## clean ruthenium (0001) surface, reaction MoF6 → MoF5* + F*, simulation cell cross-section 1.01 nm²
r2SCAN+rVV10 results
remark: not checked against measurements
energy change from isolated reactants to adsorbed products, surface annealed: -2.88 eV

## the reaction Mo(N(CH3)2)4* → Mo(CH3NCH2)(N(CH3)2)3* + H* on Mo(111)
optB88-vdW//rev-vdW-DF2 results
remark: this method puts whole depositions too far uphill
energy of reaction with all species adsorbed separately: -0.95 eV

## *CH2CCHCH + *O → *CHCHCCH + *OH on Rh(111)
r2SCAN+rVV10//rev-vdW-DF2 results
remark: not checked against measurements; the slab's lower magnetic state isn't used
energy of reaction with all species adsorbed separately: 0.20 eV

## the reaction AlClF2* → AlClF* + F* on Al/Co-terminated CoAl(110)
rev-vdW-DF2 results
remark: this method puts whole depositions too far uphill
energy of reaction with all species adsorbed separately: 0.63 eV

## otherwise hydrogen-terminated Si(001) 2x1 surface with rebonded SB-type steps, reaction Br* + H* → HBr(g) (recombinative desorption) at two neighbouring rebonded atoms at a step's foot (Si-Br and Si-H), periodic surface cell, 4.73 nm²
r2SCAN+rVV10 results
remark: not checked against measurements
reaction energy ΔEr to the isolated products: 3.25 eV
reaction energy to the adsorbed products, before desorption: 2.92 eV
energy needed to release the adsorbed product into the gas phase: 0.33 eV

## reaction Ir(chd)* → Ir(cyclo[CH2CHCHCHCHCH])* + H* on Ir(111), chd: 1,3-cyclohexadiene
RPBE//rev-vdW-DF2 results
remark: this method puts whole depositions too far uphill
energy of reaction with all species adsorbed separately: 0.04 eV

## clean TiN(100), reaction [C2H5O]* + Mo(PhEt)2 → [C2H5O]Mo(PhEt)* + PhEt (Mo(PhEt)2 = bis(ethylbenzene)molybdenum) at a full inhibitor layer of ethanol (bound by EtOH → C2H5O* + ½ H2; 6.7 per nm²), less one molecule per cell,, simulation cell cross-section 1.78 nm²
r2SCAN+rVV10 results
remark: not checked against measurements
energy of the adsorbed products relative to the separated reactants: 1.00 eV

## amorphous SiO2 with 4.1 OH per nm², reaction O-H* + Hf(NEtMe)4 → O-Hf(NEtMe)3* + HNEtMe (Hf(NEtMe)4 = tetrakis(ethylmethylamido)hafnium) at a full inhibitor layer of acetic acid (bound by AcOH + OH* → C2H3O2* + H2O; 3.4 per nm²), less one molecule per cell,, 1.45 nm² cell
ωB97M-V//r2SCAN+rVV10 results
remark: not checked against measurements; one patch of a glass that a learned potential made; the slab has a lower form
energy of the adsorbed products relative to the separated reactants: -2.41 eV

## WF5(ads) → WF4(ads) + F(ads) on the W(110) surface
optB88-vdW//rev-vdW-DF2 results
remark: this method puts whole depositions too far uphill
energy of reaction with all species adsorbed separately: -0.55 eV

## fluorinated monoclinic ZrO2(-111), with 18.0 F per nm², etch step *ZrF4 + *O + HF(g) + H2O(g) → *ZrF4-F + *O-H + H2O(g) (HF splitting its H-F bond over ZrF4 and O, with H2O as the proton's relay), at a site with one Zr that starts bonded to O at 1.97, O at 1.99, O at 2.24, F at 2.02, F at 2.07, F at 2.16 and F at 2.36 Å, 1.33 nm² cell
RPBE//r2SCAN+rVV10 results
remark: not checked against measurements; an adsorbed atom ends beneath the surface; other bonds change too; the surface is metastable, as it has a lower form
rxn energy (sep. reactants → sep. products, best site found): 0.77 eV

## amorphous Al2O3 surface with an OH density of 7.2 nm⁻², reaction O-[C4H12NSi]* + AlMe3 → O-AlMe2* + [C4H12NSi]Me (AlMe3 = trimethylaluminium) at a full inhibitor layer of bis(dimethylamino)dimethylsilane (bound by SiMe2(NMe2)2 + H* → SiC4H12N* + C2H7N; 1.8 per nm²), less one molecule per cell,, simulation cell cross-section 1.11 nm²
ωB97M-V//r2SCAN+rVV10 results
remark: not checked against measurements; one patch of a glass that a learned potential made; other bonds change too; the slab has a lower form
energy of the adsorbed products relative to the separated reactants: -1.85 eV
reaction energy including product desorption, relative to the separated reactants: -0.89 eV

## the reaction RuCl* + H* → Ru* + HCl* on Ru/Si-terminated CsCl-type RuSi(110)
rev-vdW-DF2 results
remark: this method puts whole depositions too far uphill
energy of reaction with all species adsorbed separately: 1.55 eV

## the reaction H2O* + O* → 2 OH* on Si-terminated IrSi(011) (axes b < a < c)
optB88-vdW//rev-vdW-DF2 results
remark: not checked against measurements
energy of reaction with all species adsorbed separately: -2.00 eV

## splitting of surface-bound SiI3OCH(CH2N(CH3)2)(CH3) into surface-bound SiI2OCH(CH2N(CH3)2)(CH3) and one I adatom on the NiSi2(111) slab terminated by silicon
RPBE//rev-vdW-DF2 results
remark: not checked against measurements
energy of reaction with all species adsorbed separately: -0.94 eV

## a-MgSiO3, reaction Si-O + NH3 → Si-NH2 + H-O of one molecule with one Si-O bond, single site picked for low TS energy, d(Si–O) = 1.65 Å, attacked Si coordination 4 O, leaving O coordination 1 Si + 2 Mg, angles to the bond at that O = 93°, 113°
r2SCAN+rVV10 results
remark: this method missed its lab check on reaction energies; a learned potential made the glass; other bonds change too; the search is unsure in glasses with a metal
product-state energy with the free molecule plus empty glass as the zero of energy (negative = more stable): 0.39 eV

## amorphous HfO2 surface with an OH density of 6.7 nm⁻², reaction O-H* + Ta(NMe2)5 → O-Ta(NMe2)4* + HNMe2 (Ta(NMe2)5 = pentakis(dimethylamido)tantalum), simulation cell cross-section 1.19 nm²
r2SCAN+rVV10 results
remark: not checked against measurements; one patch of a glass that a learned potential made
energy of the adsorbed products relative to the separated reactants: -1.61 eV
reaction energy including product desorption, relative to the separated reactants: -0.77 eV
ΔE, separated reactants → separated products, annealed surface: -1.54 eV
energy cost of desorbing the volatile by-product: 0.84 eV

## the reaction SiBr4* → SiBr3* + Br* on Si-terminated ZrSi2(021) (axes c < a < b)
optB88-vdW//rev-vdW-DF2 results
remark: not checked against measurements
energy of reaction with all species adsorbed separately: -1.81 eV

## H-covered Si(001)-(2×1) whose reaction site has one Ga atom directly underneath, reaction H* + H* → H2(g) (recombinative desorption) at the two atoms of one dimer (Si-H and Si-H), periodic surface cell, 2.36 nm²
rev-vdW-DF2//r2SCAN+rVV10 results
remark: not checked against measurements
reaction energy ΔEr to the isolated products: 1.36 eV
reaction energy to the adsorbed products, before desorption: 1.32 eV
energy needed to release the adsorbed product into the gas phase: 0.05 eV

## amorphous Si3N4, surface groups: 4.3 NH2/nm² + 4.3 NH/nm², reaction NH2* + Si(OH)(OtBu)3 → C12H27O4Si* + NH3 (Si(OH)(OtBu)3 = tris(tert-butoxy)(hydroxy)silane), simulation cell cross-section 1.16 nm²
HSE06-D3(BJ)//r2SCAN+rVV10 results
remark: not checked against measurements; its edge-sharing tetrahedra may be unusually reactive; one patch of a glass that a learned potential made; the gaseous product is hardly bound there; the slab has a lower form
energy of the adsorbed products relative to the separated reactants: -1.65 eV

## reaction Ni(EtCp)2* + O* → Ni(cyclo[C(CHCH3)CHCHCHCH])(EtCp)* + OH* on Ni(111)
RPBE//rev-vdW-DF2 results
remark: this method puts whole depositions too far uphill
energy of reaction with all species adsorbed separately: 0.10 eV

## SiCl2CH3* dissociation to CH3* and SiCl2* on the silicon-terminated (021) surface of C49-phase TiSi2 (a < c < b setting)
r2SCAN+rVV10//rev-vdW-DF2 results
remark: not checked against measurements
energy of reaction with all species adsorbed separately: -0.32 eV

## surface reaction RuCl4* + H* → RuCl3* + HCl* on the Al-terminated RuAl(100) surface
RPBE//rev-vdW-DF2 results
remark: this method puts whole depositions too far uphill; a bond is so stretched that an adsorbate may be little more than its pieces
energy of reaction with all species adsorbed separately: 1.34 eV

## Si0.5Ge0.5(100) (2×1) reconstruction with one F on each atom of the dimers, etch step (*Ge)SiF3 → *GeF + SiF2(g) (SiF2 leaving; once the site has reacted with 2 F2), Si site with initial d(Si–F) = 1.56, 1.59, 1.59 Å and d(Si–Ge) = 2.36 Å, 1.22 nm² supercell
rev-vdW-DF2//r2SCAN+rVV10 results
remark: r2SCAN+rVV10 missed its lab check on desorption; one random arrangement of the alloy; other bonds change too
overall reaction energy to the desorbed products: 2.85 eV

## SiFCH3* → CH3* + SiF* on Si-terminated RhSi(011) (MnP-type, b < a < c)
rev-vdW-DF2 results
remark: not checked against measurements
energy of reaction with all species adsorbed separately: 0.12 eV